Calculated properties

Calculations on P trapped at a vacancy of Zr in ZrN [Fm-3m] with RPBE on rescaled r2SCAN geometries (remark: not checked against measurements) yield a log10 of the vacancy-to-host-atom ratio at which half of the phosphorus is trapped at 100 °C of -33.3, a log10 of the vacancy-to-host-atom ratio at which half of the phosphorus is trapped at 400 °C of -18.8 and a log10 of the vacancy-to-host-atom ratio at which half of the phosphorus is trapped at 800 °C of -12.0.

Calculations on the V_Si–P complex in tungsten silicide (WSi2) [I4/mmm] with PBEsol on rescaled r2SCAN geometries (remark: not checked against measurements) yield a log10 of the vacancy-to-host-atom ratio at which half of the phosphorus is trapped at 100 °C of -111.0, a log10 of the vacancy-to-host-atom ratio at which half of the phosphorus is trapped at 400 °C of -61.5 and a log10 of the vacancy-to-host-atom ratio at which half of the phosphorus is trapped at 800 °C of -38.5.

Calculations on the V_Ti–P complex in titanium monosilicide (TiSi) [Pnma] with r2SCAN+rVV10 on rescaled r2SCAN geometries (remark: not checked against measurements) yield a log10 of the vacancy-to-host-atom ratio at which half of the phosphorus is trapped at 100 °C of -39.7, a log10 of the vacancy-to-host-atom ratio at which half of the phosphorus is trapped at 400 °C of -22.2 and a log10 of the vacancy-to-host-atom ratio at which half of the phosphorus is trapped at 800 °C of -14.1.

With r²SCAN, we obtain for the V_C–P complex in AlCTi2 [P63/mmc] (remark: not checked against measurements) a log10 of the vacancy-to-host-atom ratio at which half of the phosphorus is trapped at 100 °C of -23.2, a log10 of the vacancy-to-host-atom ratio at which half of the phosphorus is trapped at 400 °C of -12.7 and a log10 of the vacancy-to-host-atom ratio at which half of the phosphorus is trapped at 800 °C of -7.9.